Calculated properties

crystal  symmetry  functional  remark  energy of mixing from Li2TaNbO6 and Na2TaNbO6 in the Amm2 structure [meV/atom]
NaLiTaNbO6  Cm  HSE06  doubtful: it includes the strain energy of another functional's geometry  2.051